Q: What does r2SCAN+rVV10 with HSE06 band edges give for Fm-3m BaS(100) on Fm-3m BaTe(100)?
A: The valence-band offset (BaS minus BaTe) is -0.870 eV and the conduction-band offset (BaS minus BaTe) is 0.152 eV.

Task: estimate the r2SCAN+rVV10 with HSE06 band edges result for an AlN (101̄0)/TbVO₄ (110) stack (remark: 4f levels left out).
Answer: valence-band offset (AlN minus TbVO₄) 2.25 eV and conduction-band offset (AlN minus TbVO₄) 3.44 eV

Task: estimate the r2SCAN+rVV10 with HSE06 band edges result for a BeO (101̄0)/CuCrO₂ (112̄0) stack.
Answer: valence-band offset (BeO minus CuCrO₂) -2.88 eV and conduction-band offset (BeO minus CuCrO₂) 3.45 eV

Task: estimate the r2SCAN+rVV10 with HSE06 band edges result for a MgO (100)/Li₃TaO₄ (001) stack.
Answer: valence-band offset (MgO minus Li₃TaO₄) 0.529 eV and conduction-band offset (MgO minus Li₃TaO₄) 1.06 eV

Q: What does r2SCAN+rVV10 with HSE06 band edges give for a BaO (100)/AgScO₂ (011̄2) stack?
A: The valence-band offset (BaO minus AgScO₂) is -0.0845 eV and the conduction-band offset (BaO minus AgScO₂) is -0.380 eV.

Q: What does r2SCAN+rVV10 with HSE06 band edges give for a La₂O₂S (0001)/trigonal La₂O₃ (0001) stack?
A: The valence-band offset (La₂O₂S minus La₂O₃) is 0.758 eV and the conduction-band offset (La₂O₂S minus La₂O₃) is -0.433 eV.

Q: What does r2SCAN+rVV10 with HSE06 band edges give for Fm-3m BaS(100) on Fm-3m SnTe(100)?
A: The valence-band offset (BaS minus SnTe) is -2.42 eV and the conduction-band offset (BaS minus SnTe) is 0.391 eV.

Q: What does r2SCAN+rVV10 with HSE06 band edges give for Fm-3m YN(100) on R-3m Th3N4(0001), fit 2?
A: The valence-band offset (YN minus Th₃N₄) is 0.639 eV and the conduction-band offset (YN minus Th₃N₄) is -0.531 eV.

Q: What does r2SCAN+rVV10 with HSE06 band edges give for a ZnGeN₂ (010)/cubic HfO₂ (110) stack?
A: The valence-band offset (ZnGeN₂ minus HfO₂) is 1.63 eV and the conduction-band offset (ZnGeN₂ minus HfO₂) is -0.538 eV.

Task: estimate the r2SCAN+rVV10 with HSE06 band edges result for a MgCl₂ (0001)/CuAlTe₂ (103) stack.
Answer: valence-band offset (MgCl₂ minus CuAlTe₂) -3.31 eV and conduction-band offset (MgCl₂ minus CuAlTe₂) 1.58 eV

Q: What does r2SCAN+rVV10 with HSE06 band edges give for Cmc21 BaZnF4(010) on P63/mmc InGaO3(11-20)?
A: The valence-band offset (BaZnF₄ minus InGaO₃) is -2.23 eV and the conduction-band offset (BaZnF₄ minus InGaO₃) is 1.64 eV.

Task: estimate the r2SCAN+rVV10 with HSE06 band edges result for Pnma SrZrO3(001) on F-43m ZnSe(110).
Answer: valence-band offset (SrZrO₃ minus ZnSe) -2.38 eV and conduction-band offset (SrZrO₃ minus ZnSe) 0.583 eV